First-principles data

crystal & symmetry & case & theory & remark & result \\
\hline
beta-SiC & - & Ta-for-C substitution, relaxed off-site Ta, interstitial–vacancy-like configuration, defect charge +3, excluding scattering by free electrons and holes & PBEsol (partly with r2SCAN force constants) + T-matrix and Boltzmann transport & the same calculation in r2SCAN missed its lab check on dopants that give free carriers; the defect's scattering is probably a little low; may not be converged in the phonon mesh & phononic thermal conductivity at 300 K with 1 × 10¹⁷ defects per cubic centimeter 475 W/mK; phonon thermal conductivity at 300 K and a defect density of 1 × 10¹⁸ cm⁻³ 426 W/mK; lattice heat conductivity for 1 × 10¹⁹ defects per cubic centimeter at 300 K 278 W/mK; lattice thermal conductivity (LTC) with 1 × 10^20 defects/cm^3 at T = 300 K 104 W/mK \\
2H-AlN & - & Na-for-Al substitution, charge state -2, free-carrier scattering neglected, directionally averaged & HSE06 (partly with r2SCAN force constants) + T-matrix and Boltzmann transport & the same calculation in r2SCAN missed its lab check on dopants that give free carriers; the defect's scattering is probably a little low & phononic thermal conductivity at 300 K with 1 × 10¹⁷ defects per cubic centimeter 340 W/mK; phonon thermal conductivity at 300 K and a defect density of 1 × 10¹⁸ cm⁻³ 334 W/mK; lattice heat conductivity for 1 × 10¹⁹ defects per cubic centimeter at 300 K 295 W/mK; lattice thermal conductivity (LTC) with 1 × 10^20 defects/cm^3 at T = 300 K 175 W/mK; κ$_{ph}$ (T = 300 K, n$_{def}$ = 1 × 10²¹ cm⁻³) 66.1 W/mK \\
alpha-Al$_{2}$O$_{3}$ & - & Sn-for-Al substitution, charge state +1, free-carrier scattering neglected, defect concentration 1 × 10²⁰ cm⁻³, directionally averaged & HSE06 (partly with r2SCAN force constants) + T-matrix and Boltzmann transport & the same calculation in r2SCAN missed its lab check on dopants that give free carriers & κ$_{L}$ (300 K, defect mass perturbation only) 28.8 W/mK \\
monoclinic Ga$_{2}$O$_{3}$ & - & W-for-Ga substitution, octahedral Ga site, +3 charge state, free-carrier scattering neglected, defect concentration 1×10²⁰ cm⁻³, directionally averaged & PBEsol (partly with r2SCAN force constants) + T-matrix and Boltzmann transport & the same calculation in r2SCAN missed its lab check on dopants that give free carriers; the defect's scattering is probably a little low; the change in the bonds probably reaches beyond the atoms calculated & lattice thermal conductivity at 300 K with defect scattering from force-constant changes only 10.6 W/mK \\
bixbyite In$_{2}$O$_{3}$ & Ia$\bar{3}$, cubic & Zr-for-In substitution, In(C2) site, q = +1, without phonon-carrier scattering & HSE06 (partly with r2SCAN force constants) + T-matrix and Boltzmann transport & the same calculation in r2SCAN missed its lab check on dopants that give free carriers; the defect's scattering is probably a little low & phononic thermal conductivity at 300 K with 1 × 10¹⁷ defects per cubic centimeter 12.8 W/mK; phonon thermal conductivity at 300 K and a defect density of 1 × 10¹⁸ cm⁻³ 12.8 W/mK; lattice heat conductivity for 1 × 10¹⁹ defects per cubic centimeter at 300 K 12.7 W/mK; lattice thermal conductivity (LTC) with 1 × 10^20 defects/cm^3 at T = 300 K 12.5 W/mK; κ$_{ph}$ (T = 300 K, n$_{def}$ = 1 × 10²¹ cm⁻³) 10.8 W/mK \\
wurtzite InN & - & Ga-for-In substitution, neutral defects, 1 × 10²⁰ cm⁻³, directionally averaged & PBEsol (partly with r2SCAN force constants) + T-matrix and Boltzmann transport & the same calculation in r2SCAN missed its lab check; the host's gap nearly or wholly closes in this functional & κ$_{L}$ (300 K, defect mass perturbation only) 84.5 W/mK; lattice thermal conductivity at 300 K with defect scattering from force-constant changes only 92.1 W/mK \\
BN & F-43m & Na on B's site, charge -2, no free-carrier scattering, 1e20 defects/cm³ & HSE06 (partly with r2SCAN force constants) + T-matrix and Boltzmann transport & the same calculation in r2SCAN missed its lab check on dopants that give free carriers; the defect's scattering is probably a little low & lattice thermal conductivity (T = 300 K, boundary mean free path Λ$_{b}$ = 20 nm) 55.2 W/mK; lattice thermal conductivity (T = 300 K, boundary mean free path Λ$_{b}$ = 100 nm) 129 W/mK; lattice thermal conductivity (T = 300 K, boundary mean free path Λ$_{b}$ = 1000 nm) 221 W/mK \\
rutile SnO$_{2}$ & - & W-for-Sn substitution, charge state +2, free-carrier scattering neglected, defect concentration 1 × 10²⁰ cm⁻³, directionally averaged & HSE06 (partly with r2SCAN force constants) + T-matrix and Boltzmann transport & the same calculation in r2SCAN missed its lab check on dopants that give free carriers; the defect's scattering is probably a little low; the change in the bonds probably reaches beyond the atoms calculated & lattice thermal conductivity at 300 K with defect scattering from force-constant changes only 35.4 W/mK \\